marcasite-type RuAs2; GW (G₀W₀@PBE); calculated band gap: 0.81 eV [observed: optical gap 0.8 eV (powder, 295 K, approximate, diffuse reflectance)]
AlP in P63mc, on the lattice of AlAs; DFT-PBE; avg. NN distance rNN: 2.478 Å; avg. NN distance at the P site (4 neighbors): 2.482 Å